Calculated properties

When In2Co9Er [No. 194] is calculated with GGA-PBE, the formation enthalpy is 0.0 eV per atom.